Simulation summary

With r2SCAN meta-GGA, we obtain for MnOsAl in P4/nmm (+1% uniaxial strain along [100]) a c-axis lattice parameter of 9.318 Å, a theoretical density of 11.99 g/cm3, a nearest-neighbor distance averaged over all atoms of 2.498 Å, a shortest center-to-vertex distance in the Al coordination polyhedron of 2.494 Å, a first-shell Al bond distance (max.) of 2.861 Å and a mean strain normal to the load axis of -0.334 %.

With HSE12, we obtain for orthorhombic MgZnSSe in Pmm2, #25 a computed smallest valence-to-conduction band gap at the same k-point of 3.515 eV.

With PET-MAD-S 1.6 (machine-learned potential), we obtain for YScNb2Ge2 in P4mm a lowest ω$_{opt}$(Γ) (< 0 if imaginary) of 111.7 cm^-1.

With revM06, we obtain for triclinic Na$_{2}$YCuI$_{5}$Br in P1, #1 a computed smallest valence-to-conduction band gap at the same k-point of 5.875 eV.